First-principles data

* orthorhombic CuS (#63), r2SCAN-relaxed structure, a < b < c: HSE06 + Boltzmann transport with a constant relaxation time (remark: the same calculation in r2SCAN missed its lab check on Hall coefficients for a constant mean free path; so anisotropic that a polycrystal's value can lie far from the mean) ordinary Hall coefficient for B ∥ a and ω_cτ ≪ 1 at 295 K (R_H < 0 for electrons) 3.62 ×10⁻¹⁰ m³/C, ordinary R_H (B ∥ b, B → 0, 295 K) 4.27 ×10⁻¹⁰ m³/C, ordinary weak-field Hall coefficient at 295 K with the field along the c axis (negative for electron-like carriers) 6.67 ×10⁻¹⁰ m³/C, directional mean of the ordinary Hall coefficient for ω_cτ ≪ 1 at 295 K (R_H < 0 for electrons) 4.85 ×10⁻¹⁰ m³/C